crystal  symmetry  theory  B$_{0}$ [GPa]
PbSi4C5  R3m  PET-MAD-S 1.6 (machine-learned potential)  177
ordered Hf$_{0.5}$Zr$_{0.5}$SiO$_{4}$  I$\bar{4}$m2  r²SCAN  232